{"formula": "GeMo₂SnTe₆", "sg": "R3", "case": "biaxial ε_∥ = -0.5%, (0001) plane", "xc": "rev-vdW-DF2", "net magnetic moment μ [Bohr magnetons per atom]": 0.4}